{"compound": "orthorhombic MgZnSeTe", "space_group": "Pmm2", "method": "DFT (PBEsol)", "polycrystalline transverse sound velocity [km s⁻¹]": 1.987, "Debye temperature Θ_D from the average sound velocity [K]": 220.7}
{"compound": "CrB-type YGe", "space_group": "Cmcm", "method": "DFT (PBEsol)", "polycrystalline transverse sound velocity [km s⁻¹]": 3.114, "Debye temperature Θ_D from the average sound velocity [K]": 366.1}